Computed values

| Compound | Space group | Case | Functional | Remark | Result |
|---|---|---|---|---|---|
| Ta2VC3 | P-3m1 | (10-10) surface, 5.4 Å film | DFT-PBE | - | DOS within ~0.2 eV of E$_F$ 0.409 states/eV per atom |
| AuPt | P4/mmm | (1 1 0) surface plane, 7.9 Å thick | DFT-PBE | - | DOS within ~0.2 eV of E$_F$ 0.823 states/eV per atom |
| VO$_2$ | - | thin film exposing the (100) face, approximately 9 Å thick | DFT-PBE | - | DOS within ~0.2 eV of E$_F$ 0.406 states/eV per atom; degree of spin polarisation around E$_F$ 97.94 %; maximum atom-resolved spin moment 1.001 μ_B |
| IrTe$_2$ | P$\bar{3}$m1 | (10$\bar{1}$1) surface plane, 8.6 Å thick | DFT-PBE | - | DOS within ~0.2 eV of E$_F$ 0.706 states/eV per atom |
| B$_4$N$_2$AsP | R3m | (11$\bar{2}$0) surface plane, 7.4 Å thick | DFT (LDA) | - | DOS within ~0.2 eV of E$_F$ 0.060 states/eV per atom |
| TaRuN | P4/nmm | (1 0 0) surface plane, 6.0 Å thick | DFT-PBEsol | - | DOS within ~0.2 eV of E$_F$ 0.773 states/eV per atom |
| SrAlGe | - | thin film exposing the (11$\bar{2}$0) face, approximately 11 Å thick, indexed in the ordered unit cell, with Ga on the outermost Al sites | PBEsol+D3(BJ) | - | DOS within ~0.2 eV of E$_F$ 0.460 states/eV per atom |
| LaMnFeGe$_2$ | I$\bar{4}$m2 | (1 0 0) surface plane, 6.2 Å thick | DFT-PBE | - | DOS within ~0.2 eV of E$_F$ 0.727 states/eV per atom; maximum atom-resolved spin moment 2.958 μ_B |
| AgCuAl | I4mm | (1 0 0) surface plane, 7.9 Å thick | DFT-PBE | doubtful | DOS within ~0.2 eV of E$_F$ 0.294 states/eV per atom |
| In$_2$Te$_3$ | R$\bar{3}$m | - | PBE+D3(BJ) | - | DOS within ~0.2 eV of E$_F$ 0.268 states/eV per atom |
| Ti$_2$CN | P$\bar{3}$m1 | (10$\bar{1}$0) surface plane, 10.4 Å thick | DFT (LDA) | - | DOS within ~0.2 eV of E$_F$ 0.580 states/eV per atom |
| L12 Fe$_3$Ni | Pm$\bar{3}$m | (1 1 1) surface plane, 8.1 Å thick | revPBE | - | DOS within ~0.2 eV of E$_F$ 1.224 states/eV per atom; degree of spin polarisation around E$_F$ -28.27 %; maximum atom-resolved spin moment 2.676 μ_B |
| InAlAs2 | P-3m1 | (10-10) surface, 13.3 Å film | DFT-PBEsol | - | DOS within ~0.2 eV of E$_F$ 0.413 states/eV per atom |
| alpha-MoGe$_2$ | - | (0 0 1) surface plane, 12.8 Å thick | PW91 | - | DOS within ~0.2 eV of E$_F$ 0.371 states/eV per atom |
| B2 CoFe | Pm-3m | (110) surface, 10.0 Å film | DFT-PBE | - | DOS within ~0.2 eV of E$_F$ 0.631 states/eV per atom; degree of spin polarisation around E$_F$ -51.82 %; maximum atom-resolved spin moment 2.893 μ_B |
| alpha-MoB$_2$ | P6/mmm | (11$\bar{2}$0) surface plane, 7.6 Å thick | DFT-r2SCAN | - | DOS within ~0.2 eV of E$_F$ 0.616 states/eV per atom |